Computed values

| formula | space group | case | functional | remark | result |
|---|---|---|---|---|---|
| bare diamond(100), with symmetric dimers (2×1) | - | C atom (in C5H7O2; bonded to H and 2 C, and to C of the surface) of reacted acetylacetone (enol) (split into C5H7O2 (on C) and H (on C)), adsorption density 0.99 nm⁻² | HSE06 ΔSCF on r2SCAN+rVV10 geometries | other products may be lower | C 1s core-level binding energy (CLBE, from the surface's pre-adsorption vacuum level, aligned to one measured peak) 290.49 eV; XPS chemical shift of C 1s from the substrate component -0.51 eV |
| added Ge atom in a-Hf<sub>41</sub>Si<sub>11</sub>N<sub>48</sub> | - | largest interstitial voids as initial sites, relaxed, arithmetic mean over sites | PBEsol on r2SCAN geometries | the same calculation in r2SCAN missed its lab check; a learned potential made the glass; single hops understate the barrier to diffusion | energy barrier of the most facile single hop 0.87 eV; transition-state solution energy for the easiest hop, relative to bulk germanium 1.57 eV |
| TiAl3 | I4/mmm | D022 structure, in shear on (001) along [110], other stresses relaxed | r²SCAN | past the first instability in r2SCAN | volumetric strain at a shear strain of 21% 3.8 %; volumetric strain at a shear strain of 22.8% 4.4 %; volumetric strain at a shear strain of 24.5% 5.0 %; volumetric strain at a shear strain of 28% 6.3 % |
| gaseous CoCp(CO)(py) | - | name: carbonyl(cyclopentadienyl)(pyridine)cobalt | B2GP-PLYP-D3(BJ)//ωB97X-D3(BJ) | a ground state's spin is unsure; spin-contaminated | ΔE<sub>elec</sub>(singlet − triplet) -1.44 eV |
| amorphous Si<sub>44</sub>O<sub>66</sub> (SiOₓ, x = 1.5) | - | reaction Si-O + NH3 → Si-NH2 + H-O of one molecule with one Si-O bond, single bond of length 1.64 Å chosen for a low saddle-point energy, nearest neighbours 3 O and 1 Si for the attacked Si and 2 Si for the leaving O, angle at the latter 141° | r2SCAN+rVV10 | this method missed its lab check on reaction energies; the glass is a bond-switching model | Gibbs free energy of reaction at 25 °C with each gas at 1 bar 0.87 eV; Gibbs free energy of reaction at 400 °C with each gas at 1 bar 1.46 eV; Gibbs free energy of reaction at 900 °C with each gas at 1 bar 2.20 eV |
| added Ti atom in a-LaAlO<sub>3</sub> | - | charge q = +1, average of all cells | r²SCAN | not checked against measurements; a learned potential made the glass; charge or spin leaves the guest in some cells; an electronic state is unsure | effective migration barrier over 10 Å, measured from the lowest site 2.97 eV |
| GaF<sub>2</sub> + SiCl<sub>3</sub>F abstraction channel of the gas-phase GaF<sub>3</sub> + SiCl<sub>3</sub> reaction | - | - | ωB97X-D3(BJ) | - | Ga–F bond distance (reacting bond, first reactant) 1.73 Å; Mayer's bond order for the reacting gallium-fluorine bond in the first-listed reactant 1.06; Ga partial charge in the first reactant (Hirshfeld scheme) 0.83 e |
| In-for-W substitution in amorphous W<sub>39</sub>Si<sub>23</sub>N<sub>38</sub> | - | site average | PBEsol on r2SCAN geometries | not checked against measurements; a learned potential made the glass | E<sub>sub</sub> (vs. bulk In and bulk W) 1.27 eV |
| hydroxylated α-Al<sub>2</sub>O<sub>3</sub>(0001) surface bearing 15.3 bridging OH per nm² | - | reaction O-H* + O-B(OH)2* → (O)2B(OH)* + H2O (condensation; following O-H* + BCl3 → O-BCl2* + HCl and then O-BCl2* + H2O → O-BCl(OH)* + HCl and then O-BCl(OH)* + H2O → O-B(OH)2* + HCl; the grafted B is bonded to one O of the surface), in-plane supercell area of 1.37 nm² | transition-state theory on r2SCAN+rVV10 | not checked against measurements | log₁₀[k(100 °C)/s⁻¹] for the barrier-crossing step -10.1; log₁₀[k(200 °C)/s⁻¹] for the barrier-crossing step -5.3; log₁₀[k(300 °C)/s⁻¹] for the barrier-crossing step -2.2; log₁₀[k(400 °C)/s⁻¹] for the barrier-crossing step -0.1 |
| atomic N adsorbed on zinc-blende ZnS(110), with one H2S for each top Zn, a third of them split into SH and H | - | 0.82/nm² coverage | r2SCAN+rVV10 | the surface is metastable, as it has a lower form; at best metastable, as a reacted form is lower in r2SCAN+rVV10 | sum of the net atomic Bader charges over the adsorbate -1.28 e; E<sub>vac</sub>(after adsorption) − E<sub>vac</sub>(before adsorption) 0.11 eV; unsigned net spin moment of the adsorbate by Hirshfeld population analysis 0.57 μB |
| monoclinic HfO2 | P21/c | La on Hf's site next to Nb on Hf's site, charge +1, spin 1/2, about C1 symmetry, nucleus: Hf with 7 O at 2.03 to 2.28 Å, 2.21 Å from the atom with the most spin | r2SCAN on HSE06 geometries | - | spin-up minus spin-down electron count in the atom's Voronoi cell 0.004 electrons |
| diamond cubic elemental silicon | Fd-3m, no. 227 | zinc at a substitutional site complexed with an interstitial chromium atom, charge 0, spin 2, about Cs symmetry, nucleus: Cr with 1 Zn at 2.45 Å and 9 Si at 2.54 to 2.84 Å, part of the defect and with the most spin | r2SCAN on HSE06 geometries | - | spin-up minus spin-down electron count in the atom's Voronoi cell 3.488 electrons |
| amorphous phase of In-Ga-Zn-O with 5:1:6 cation stoichiometry | - | Ga atom (bonded to 4 O; 3.88 Å from the defect) at an O vacancy with one H 2.6 Å away (charge -1; as H on metal; the missing O was bonded to 2 In and 2 Zn; the metals nearest to the vacant site are In at 1.6 Å, In at 1.9 Å, Zn at 2.6 Å, Zn at 2.7 Å and Zn at 2.9 Å) | r²SCAN | such values missed their lab check; a learned potential made the glass; it may ionize in a larger cell; metals trap two of the electrons, and in HSE06 such forms are almost never as stable as charge +1 | ⁷¹Ga quadrupolar coupling constant C_Q 20.5 MHz; EFG tensor asymmetry 0.75 |
| Mo-O bond breaking by HF(aq) in MoO<sub>3</sub> modeled as a MoO<sub>2</sub>(OH)-OMoO<sub>2</sub>OH cluster | - | with 3 extra explicit water molecules and 1 M etchant, route where the new group first attaches to the metal | r2SCAN-D4/SMD//B3LYP-D4 | this method missed its lab check; includes the metal's uptake of water; the metal may hold too few waters; forms with a further bridge, which can be much lower, were left out | Gibbs energy change ΔG for forming the prereaction complex from the separated reactants at 25 °C 6.4 kJ/mol; Gibbs energy of activation for TS1 measured from the separated reactants (Mo-F formation and H transfer, 25 °C) 19.5 kJ/mol; Gibbs energy of the Mo–O cleavage/H-transfer transition state TS2 at 25 °C relative to the reactants at infinite separation -1.7 kJ/mol; ΔG(separated reactants → product complex) at 25 °C -0.6 kJ/mol |
| (111)-oriented BaF<sub>2</sub> surface | - | ligand transfer F* + Hacac → acac* + HF, which hands acac to a top Ba atom (originally bonded to 7 F), surface area of 1.48 nm² per cell | transition-state theory on ωB97M-V//r2SCAN+rVV10 | r2SCAN+rVV10 missed its lab check on barriers; a lower path may exist; the products lie above the transition state | log10 r (r in s⁻¹ per free site) from the gas phase at 1 Torr, 150 °C 1.2; log10 r (r in s⁻¹ per free site) from the gas phase at 1 Torr, 250 °C 1.2; log10 r (r in s⁻¹ per free site) from the gas phase at 1 Torr, 350 °C 1.2; log10 of the unimolecular rate constant in s⁻¹ at 150 °C, adsorbed state to transition state 4.4; log10 of the unimolecular rate constant in s⁻¹ at 250 °C, adsorbed state to transition state 6.1; log10 of the unimolecular rate constant in s⁻¹ at 350 °C, adsorbed state to transition state 7.3 |
| hydrogenated amorphous silicon (a-Si:H) containing 10% hydrogen (H<sub>12</sub>Si<sub>108</sub> supercell) | - | reaction Si-H + CH3OH → Si-OCH3 + H2 of one molecule with one Si-H bond, one typical site, bond length 1.5 Å, first shell of attacked Si: H 1.50 Å, Si 2.38 Å, Si 2.39 Å, Si 2.41 Å, first shell of leaving H: 1 Si | transition-state theory on r2SCAN+rVV10 | not checked against measurements; a learned potential made the glass; some cells of the glass have a lower form; may be several orders of magnitude too high; no tunnelling or back reaction | log10 of the rate in s⁻¹, normalized per bond, at the equilibrium gas loading for 1 bar and 25 °C -34.5 |
| amorphous phase of In-Ga-Zn-O with 2:3:1 cation stoichiometry | - | Zn atom (bonded to 4 O; 2.84 Å from the defect) at interstitial H (charge -1; as a hydroxyl; nearest metals Ga at 2.4 Å, Ga at 2.8 Å, Zn at 2.8 Å, In at 2.9 Å and In at 3.1 Å) | LAK on r2SCAN geometries | such values missed their lab check; a learned potential made the glass; it may ionize in a larger cell; metals trap two of the electrons, and in HSE06 such forms are almost never as stable as charge +1; includes a lasting rearrangement of the glass | QCC C_Q for Zn-67 18.0 MHz |
| NH/TiN(111) (1 ML, bulk-continuation N sites) | - | Si atom (in C4H13N2Si; bonded to H and 2 N, and to N of the surface) of the adsorbed product of the step N-H* + SiH(NMe2)3 → N-SiH(NMe2)2* + HNMe2, adsorption density 1.08 nm⁻² | PBEsol ΔSCF on r2SCAN+rVV10 geometries | not checked against measurements; an idealized termination; the product may have lower forms; the hole is probably overscreened in this small cell | core-level Si 2p3/2 binding-energy shift (relative to Si bonded to H and 3 N in gaseous SiH(NMe2)3, after adding the adsorbate-free surface's work function) -2.17 eV |
| α-In<sub>2</sub>Se<sub>3</sub>-type monolayer of Ga<sub>2</sub>SSe<sub>2</sub> (S-Ga-Se-Ga-Se from the bottom) | - | polar form: fourfold metal down, structure: reversed, fourfold metal up, lattice of the polar form | r2SCAN+rVV10 | not checked against measurements | Ga-S distance for Ga with 6 neighbors 2.41 Å; Ga-Se distance for Ga with 6 neighbors 2.69 Å; shortest Ga–Se bond length for 4-coordinate Ga 2.32 Å; largest Ga-Se separation within the 4-atom coordination shell of Ga 2.44 Å |
| Nb<sub>2</sub>O<sub>5</sub> glass | - | reaction Nb-O + NH3 → Nb-NH2 + H-O of one molecule with one Nb-O bond, for one 1.86 Å Nb–O bond selected for low product energy, attacked Nb coordinated by 5 O, leaving O by 2 Nb, Nb–O–Nb angle 110° | rev-vdW-DF2 on r2SCAN+rVV10 geometries | the same calculation in r2SCAN+rVV10 missed its lab check on reaction energies; a learned potential made the glass; other bonds change too; the search is unsure in glasses with a metal; the attacked bond doesn't fully break; counted from a lower form of the glass | reaction energy relative to the gas-phase molecule and the pristine glass (negative = exothermic) -0.83 eV |
| reaction Rh(C2H4)2(acac)* → Rh(C2H4)(acac)* + C2H4* on Rh(211) precovered with 7.9 O per nm² | - | 1.78 nm² cell, acac: acetylacetonate | rev-vdW-DF2 | this method missed its lab check on clean surfaces' barriers; the surface itself rearranges; any barrier to entering the layer is left out; DFT didn't follow the whole path | E<sub>TS</sub> relative to the gas-phase reactant -0.40 eV |
| hydroxylated anatase TiO<sub>2</sub>(001) slab with 4.7 terminally bound OH per nm² of surface | - | S atom (in SH; bonded to H, and to Ti of the surface; accepting an H bond from O) of the adsorbed product of the step OH* + H2S → SH* + H2O, adsorption density 0.78 nm⁻² | PBEsol ΔSCF on r2SCAN+rVV10 geometries | its lab check passed, but had no case like this; the real surface's full reconstruction is left out; the product may have lower forms | S 2p3/2 core-level binding energy (CLBE, from the surface's pre-adsorption vacuum level, aligned to one measured peak) 167.45 eV |
| the gas-phase dissociative ionization e⁻ + FeI(CO)3 → Fe(CO)3⁺ + I + 2 e⁻ | - | - | CCSD(T)//ωB97X-D3(BJ) | not checked against measurements; some of this molecule's thresholds have a large triples correction; a ground state's spin is unsure | E<sub>th</sub> (thermochemical, 0 K) 9.71 eV |
| bare w-ZnO(10-10) | - | ordered monolayer of C6H6O (R-OH → RO* + H*, R = phenyl, H* on a surface anion), 3.98 × 10¹⁴ molecules/cm², 2 per cell | BEEF-vdW on rev-vdW-DF2 geometries | this kind of calculation missed its lab check; such changes were mostly too negative | ΔWF upon coating (vacuum-level offset, band bending not included) 0.01 eV |
| the reaction SiH4* → SiH3* + H* on Si-terminated tetragonal WSi2(112) precovered with 14.5 O per nm² | - | 1.24 nm² cell | harmonic transition-state theory on optB88-vdW//rev-vdW-DF2 | the same calculation in rev-vdW-DF2 missed its lab check on clean surfaces' barriers; the surface itself rearranges; the layer has a lower arrangement that the search missed; the barrier may be too high, as the path starts above the reactants' lowest state; the layer rearranges into a higher form than its reference, and a lower one may exist; may include a further rebuilding of the surface | log₁₀ of the forward rate constant k<sub>f</sub> (s⁻¹) at 200 °C -12.9; log₁₀ of the forward rate constant k<sub>f</sub> (s⁻¹) at 300 °C -8.6; log₁₀ of the forward rate constant k<sub>f</sub> (s⁻¹) at 400 °C -5.6 |
| bare Nb(110) | - | reaction WF6 → WF5* + F* (dissociative adsorption), 1.23 nm² cell | rev-vdW-DF2//r2SCAN+rVV10 | not checked against measurements | best-site reaction energy, separated reactants to product (best of the sites found) -4.03 eV |
| bixbyite In2O3 | Ia-3 | Cr on In's site, charge +2, spin 1/2, on the In site with 6 O at a mean 2.19 Å, about C2 symmetry, nucleus: Cr with 6 O at 1.73 to 2.24 Å, part of the defect and with the most spin | HSE | - | spin-up minus spin-down electron count in the atom's Voronoi cell 1.172 electrons; PAW-sphere s spin population of the atom 0.011 electrons; PAW-sphere p spin population of the atom 0.009 electrons; d-projected spin magnetization within the atom's PAW sphere 1.158 electrons |
| HF-mediated Si–N bond cleavage in the Si(NHSiH<sub>3</sub>)<sub>2</sub>(NH<sub>2</sub>)-NHSiH<sub>3</sub> cluster model of SiN_x in water | - | 3 additional explicit water molecules, 1 M etchant, associative mechanism | ωB97M-V/SMD//B3LYP-D4 | this method missed its lab check | Gibbs free energy of the fourth intermediate (adduct) relative to the separated reactants at 25 °C -11.5 kJ/mol; ΔG(TS4) vs. separated reactants (Si–N cleavage, 25 °C) -4.6 kJ/mol |
| diamond-cubic germanium | - | interstitial titanium atom, defect charge +2, spin quantum number S = 1, quasi-C3v symmetry, lattice fixed at experiment | HSE | - | total spin population on the Ge atoms 0.50 electrons; total spin population on the Ti atoms 1.50 electrons |
| 2H-MoTe2 (P63/mmc) with S on 1% of the Te sites (2.6×10²⁰ cm⁻³) | - | bulk layered crystal, periodic array of neutral dopants, at the undoped r2SCAN+rVV10 lattice, no spin-orbit coupling | LAK on r2SCAN+rVV10 geometries | not checked against measurements | theoretical forbidden energy gap of the dopant-free host 0.942 eV; energy separation of filled and empty bands in the doped crystal at the calculated k-points 0.927 eV |
| the reaction Ru(CH3)Cp(CO)2* → Ru(CH3)Cp(CO)* + CO* on Ru(0001) precovered with 6.3 CH3 per nm² | - | 1.59 nm² cell | harmonic transition-state theory on rev-vdW-DF2 | this method missed its lab check on clean surfaces' barriers; the layer rearranges into a higher form than its reference, and a lower one may exist; the search may have missed a lower arrangement of the layer; may be too fast, as any rise to the separated fragments isn't counted | log₁₀ of the forward rate constant k<sub>f</sub> (s⁻¹) at 200 °C 9.1; log₁₀ of the forward rate constant k<sub>f</sub> (s⁻¹) at 300 °C 9.7; log₁₀ of the forward rate constant k<sub>f</sub> (s⁻¹) at 400 °C 10.2 |
| the gas-phase abstraction Ru(CH3)Cp(CO)2 + Cl → Ru(CH2)Cp(CO)2 + HCl | - | - | ωB97X-D3(BJ) | - | 298 K reaction entropy at 1 bar 37.8 J/(mol K); ZPE contribution to the enthalpy of reaction -19.6 kJ/mol |